Computed values

| Crystal | Space group | Case | Method | Work function [eV] |
|---|---|---|---|---|
| Mo2NiB2 | P4/mbm | (100) surface, no spin | r2SCAN | 4.68 |
| HfFe2Si2 | Pbcm | (011) surface | r2SCAN | 4.33 |